formula  symmetry  system  method  remark  result
monoclinic O₂Si  C2/c, #15  substitutional vanadium on the Si site (site 1 of 2), 8.33% V-doped  r2SCAN meta-GGA  -  total spin magnetic moment of the cell 1 μB; largest single-site spin moment (m_max) 0.790 μB
monoclinic O₃SrTc  C2/m, #12  -  DFT-LDA  doubtful: it includes the strain energy of another functional's geometry  formation energy from the elements -2.41 eV atom⁻¹